First-principles data

compound & space group & method & result \\
\hline
HfIr4Zn2Sn & P4/mmm & DFT-r2SCAN & Drude plasma frequency 4.07 eV; root-mean-square Fermi velocity 6.18 ×10⁵ m/s; ρλ 19.9 ×10⁻¹⁶ Ω m²; minimum plasma frequency 3.55 eV; plasma frequency along the direction where it is highest 4.96 eV; ρ × λ (best axis) 12.2 ×10⁻¹⁶ Ω m² \\
Tl$_{3}$CdK$_{2}$ & Cm, no. 8 & DFT-r2SCAN & first-neighbor distance r(Cd–Tl) 3.03 Å; smallest thallium–thallium separation d$_{min}$ 3.09 Å; first-neighbor distance r(K–Tl) 3.60 Å; first-neighbor distance r(K–Cd) 3.62 Å \\
Tl$_{2}$NaKBr$_{8}$ & I$\bar{4}$, no. 82 & r²SCAN+rVV10 shifted to the HSE06 gap & refractive index n (λ → ∞) 2.00; optical dielectric constant 4.00; refractive index n (λ = 589 nm) 2.15; static electronic birefringence 0.077; birefringence Δn at 589 nm 0.106; E$_{onset}$ (direct absorption, α = 1/μm) 2.55 eV \\
LaZnSnH & P4/nmm & DFT-r2SCAN & mean La Bader volume 22.3 Å3; mean Zn Bader volume 17.5 Å3; mean Sn Bader volume 28.9 Å3; mean H Bader volume 8.8 Å3 \\
GaAgCuMg & F$\bar{4}$3m, no. 216 & DFT-r2SCAN & Cu 3d contribution to N(E$_{F}$) in states per eV per Cu atom 0.059; Ag 4d contribution to N(E$_{F}$) in states per eV per Ag atom 0.040; Ga 4s contribution to N(E$_{F}$) in states per eV per Ga atom 0.060; Ga 4p contribution to N(E$_{F}$) in states per eV per Ga atom 0.42 \\
Mg$_{2}$Rb$_{2}$CsCl$_{7}$ & I4/mmm, no. 139 & r²SCAN+rVV10 & electron effective mass m$_{n}$* (density of states) 0.44 m₀; effective density of states in the conduction band at room temperature 7.4e+18 cm⁻³; E$_{CB2}$ − E$_{CB1}$ 0.61 eV; effective mass of holes 4.9 m₀; density-of-states mass m$_{d}$* for holes 7.0 m₀; valence-band effective DOS at room temperature 4.7e+20 cm⁻³ \\
C$_{14}$H$_{10}$CdN$_{2}$O$_{5}$ & P2/c, no. 13 & r²SCAN+rVV10 & average partial charge on nitrogen by Bader partitioning -0.49 e; average partial charge on hydrogen by Bader partitioning 0.20 e; average partial charge on cadmium by Bader partitioning 1.42 e; average partial charge on carbon by Bader partitioning 0.28 e; average partial charge on oxygen by Bader partitioning -1.26 e \\
Eu$_{2}$OCl$_{3}$ & C2/m, no. 12 & DFT-r2SCAN & μ$_{0M}$ 1.03 T; spin polarization at the Fermi level 100 % \\
Zn$_{2}$Cu$_{3}$La$_{2}$ & Cmcm, no. 63 & DFT-r2SCAN & ρλ figure of merit along the worst transport axis 19.9 ×10⁻¹⁶ Ω m² \\
(NH4)2SrFe(CN)6 & P21/c & r²SCAN+rVV10 & stiffness coefficient c$_{11}$ 44.2 GPa; stiffness coefficient c$_{12}$ 31.2 GPa; stiffness coefficient c$_{13}$ 25.3 GPa; stiffness coefficient c$_{22}$ 46.3 GPa; stiffness coefficient c$_{23}$ 24.9 GPa; stiffness coefficient c$_{33}$ 64.6 GPa \\
SnWTi$_{2}$ & P4/mmm, no. 123 & DFT-r2SCAN & Drude plasma frequency 2.89 eV; root-mean-square Fermi velocity 3.86 ×10⁵ m/s; ρλ 24.9 ×10⁻¹⁶ Ω m²; minimum plasma frequency 2.64 eV; plasma frequency along the direction where it is highest 3.33 eV; ρ × λ (best axis) 20.6 ×10⁻¹⁶ Ω m² \\
HgZnS2 & Pmn21 & r²SCAN shifted to the HSE06 gap & refractive index n (λ → ∞) 2.56; optical dielectric constant 6.55; refractive index n (λ = 589 nm) 2.78; static electronic birefringence 0.087; birefringence Δn at 589 nm 0.147; E$_{onset}$ (direct absorption, α = 1/μm) 1.59 eV \\